* CuCaBa₃ (Pm-3m, #221): DFT (r2SCAN) nearest neighbours (Ba–Cu) 3.19 Å, nearest neighbours (Ba–Ca) 4.51 Å
* Gd₂GeWO₈ (I-4, #82): DFT (r2SCAN) nearest neighbours (Ge–O) 1.78 Å, nearest neighbours (W–O) 1.79 Å, nearest neighbours (Gd–O) 2.37 Å
* NaInTe₂O₆ (Pbca, #61): DFT (r2SCAN) nearest neighbours (Te–O) 1.85 Å, nearest neighbours (In–O) 2.12 Å, nearest neighbours (Na–O) 2.43 Å
* PdSc₂S (Cmcm, #63): DFT (r2SCAN) nearest neighbours (Sc–S) 2.59 Å, nearest neighbours (Sc–Pd) 2.67 Å
* ZnSb₂H₄F₁₆ (P-1, #2): r2SCAN+rVV10 nearest neighbours (H–F) 0.96 Å, nearest neighbours (Sb–F) 1.86 Å, nearest neighbours (Zn–F) 2.00 Å
* Ag₂Ca₂Ba (P2₁/m, #11): DFT (r2SCAN) nearest neighbours (Ag–Ag) 2.99 Å, nearest neighbours (Ca–Ag) 3.04 Å, nearest neighbours (Ba–Ag) 3.32 Å
* Ga₁₄InMg (Amm2, #38): DFT (r2SCAN) nearest neighbours (Ga–Ga) 2.66 Å, nearest neighbours (Mg–Ga) 2.86 Å, nearest neighbours (In–Ga) 2.90 Å
* TiK₃Cl₆ (P2₁/c, #14): r2SCAN+U+rVV10 nearest neighbours (Ti–Cl) 2.38 Å, nearest neighbours (K–Cl) 2.98 Å